compound & case & functional & remark & segregation energy from the same defect in bulk Al3Sc (negative if bound) [eV] \\
\hline
diffusion of the Sc self-interstitial along the coincidence interface of Al3Sc(111) with Ta-terminated WC-type TaN(0001) & matched at 1:4 surface cells, rotated by 0°, TaN strained by -1.6% and -1.6% & r²SCAN & this method missed its lab check; an idealized interface; the defect's lowest form includes an antisite, and might come apart & -0.60 \\
diffusion of the Al self-interstitial along the Σ3 (112)[1-10] symmetric tilt grain boundary in L12 Al3Sc & - & GGA-PBEsol & not checked against measurements & -2.19 \\
diffusion of the Sc vacancy along the coincidence interface of Al3Sc(111) with N-terminated TiN(111) & domain-matched at 1:4 surface unit cells, 0° twist, TiN carrying strains of -3.4% and -3.4% & r²SCAN & this method missed its lab check; an idealized interface & -0.48 \\